We ran DFT-PBEsol on the (10-10) surface of Sc3CoIn (P63/mmc) (11.8 Å film) and found that its surface energy is 1.05 J/m².
When a monoclinic Pd2InSb(001) slab (P21/c, monoclinic) (6.1 Å film) is calculated with DFT-r2SCAN, the surface energy is 1.06 J/m².
When a trigonal MgBe2N2(10-11) slab (P-3m1, trigonal) (13.6 Å film) is calculated with HISS (remark: doubtful: it includes the strain energy of another functional's geometry), the surface energy is 1.24 J/m².
When a trigonal Zr2Ni4ZnAl(11-20) slab (P-3m1, trigonal) (10.1 Å film) is calculated with DFT-PBEsol, the surface energy is 2.11 J/m².
When a tetragonal Sc5ZrRh4(110) slab (P4/mmm, tetragonal) (6.8 Å film) is calculated with DFT-HSE06 (remark: doubtful: it includes the strain energy of another functional's geometry), the surface energy is 1.66 J/m².
We ran DFT-r2SCAN on a triclinic Ni2SeTe2(001) slab (P-1, triclinic) (9.9 Å film) and found that its surface energy is 0.05 J/m².
When the (001) surface of Ca2MgO3 (Immm) (19.5 Å film) is calculated with DFT-HSE06, the surface energy is 1.51 J/m².
We ran MACE-MPA-0 (machine-learned potential) on a tetragonal Cu2ZnBr4(101) slab (I-42m, tetragonal) (14.9 Å film) and found that its surface energy is 0.04 J/m².
We ran MS0 on a cubic SnAu(110) slab (Pm-3m, cubic) (7.4 Å film) (remark: doubtful: it includes the strain energy of another functional's geometry) and found that its surface energy is 0.45 J/m².
We ran PET-OMAD-S (machine-learned potential) on the (110) surface of Pb7S3Se4 (C2/m) (8.3 Å film) and found that its surface energy is 0.41 J/m².
We ran DFT-r2SCAN on an orthorhombic TaIrSi(001) slab (Pnma, orthorhombic) (10.9 Å film) and found that its surface energy is 3.07 J/m².
When the (001) surface of Ag4SnSe5 (I4/m) (8.2 Å film) is calculated with DFT (LDA) (remark: doubtful: it includes the strain energy of another functional's geometry), the surface energy is 0.59 J/m².
We ran DFT-r2SCAN on a rhombohedral Ga3Al2PSb4(11-20) slab (R3m, rhombohedral) (8.5 Å film) and found that its surface energy is 0.55 J/m².
We ran PET-OMat-S (machine-learned potential) on the (010) surface of ScInAl2N4 (C2/m) (6.1 Å film) and found that its surface energy is 1.82 J/m².
When a tetragonal Sr4BiTe2Br(100) slab (I4/mmm, tetragonal) (6.6 Å film) is calculated with DFT-r2SCAN, the surface energy is 0.33 J/m².
When a trigonal Pt7Pd2(0001) slab (P-31m, trigonal) (20.3 Å film) is calculated with WC (remark: doubtful: it includes the strain energy of another functional's geometry), the surface energy is 1.74 J/m².